DFT results

When CuAu-ordered Al0.5Ga0.5N (P-4m2, #115) is calculated with WC (remark: doubtful: it includes the strain energy of another functional's geometry), the energy of mixing from AlN and GaN in the F-43m structure is 0.679 meV/atom.